Ag2ZnSnS4 (I-42m) by DD-r2SCANH with spin-orbit coupling => minimum direct energy gap less the fundamental gap with the dielectric-dependent hybrid DD-r²SCANH 0.00 eV
CaAl2O4 (Fd-3m, #227) by DD-r2SCANH => minimum direct energy gap less the fundamental gap with the dielectric-dependent hybrid DD-r²SCANH 0.35 eV
ZrS3 (P21/m, #11) by DD-r2SCANH with spin-orbit coupling => minimum direct energy gap less the fundamental gap with the dielectric-dependent hybrid DD-r²SCANH 0.08 eV
HoVO4 (I41/a) by DD-r2SCANH (remark: 4f levels left out) => minimum direct energy gap less the fundamental gap with the dielectric-dependent hybrid DD-r²SCANH 0.00 eV
orthorhombic MgSiN2 by DD-r2SCANH => minimum direct energy gap less the fundamental gap with the dielectric-dependent hybrid DD-r²SCANH 0.45 eV
GaAlAsP (R3m, #160) by DD-r2SCANH with spin-orbit coupling => minimum direct energy gap less the fundamental gap with the dielectric-dependent hybrid DD-r²SCANH 0.22 eV
Cu3TaSe4 (I-42m, #121) by DD-r2SCANH with spin-orbit coupling => minimum direct energy gap less the fundamental gap with the dielectric-dependent hybrid DD-r²SCANH 0.25 eV
ZnGaAsS (R3m) by DD-r2SCANH with spin-orbit coupling => minimum direct energy gap less the fundamental gap with the dielectric-dependent hybrid DD-r²SCANH 0.00 eV
YAlGeO5 (Pbam, #55) by DD-r2SCANH with spin-orbit coupling => minimum direct energy gap less the fundamental gap with the dielectric-dependent hybrid DD-r²SCANH 0.04 eV
BaTe3O8 (P42/m, #84) by DD-r2SCANH with spin-orbit coupling => minimum direct energy gap less the fundamental gap with the dielectric-dependent hybrid DD-r²SCANH 0.04 eV
Cd2P2O7 (P-1, #2) by DD-r2SCANH with spin-orbit coupling => minimum direct energy gap less the fundamental gap with the dielectric-dependent hybrid DD-r²SCANH 0.38 eV
Cu2InBS4 (I-4, #82) by DD-r2SCANH with spin-orbit coupling => minimum direct energy gap less the fundamental gap with the dielectric-dependent hybrid DD-r²SCANH 0.00 eV
ZnTiN2 (Pna21) by DD-r2SCANH with spin-orbit coupling => minimum direct energy gap less the fundamental gap with the dielectric-dependent hybrid DD-r²SCANH 0.42 eV
BaSrLuBiO6 (Pc, #7) by DD-r2SCANH with spin-orbit coupling => minimum direct energy gap less the fundamental gap with the dielectric-dependent hybrid DD-r²SCANH 0.27 eV
TmBiO3 (R3c, #161) by DD-r2SCANH (remark: 4f levels left out) => minimum direct energy gap less the fundamental gap with the dielectric-dependent hybrid DD-r²SCANH 0.19 eV
cubic BaZrO3 (Pm-3m) by DD-r2SCANH with spin-orbit coupling => minimum direct energy gap less the fundamental gap with the dielectric-dependent hybrid DD-r²SCANH 0.22 eV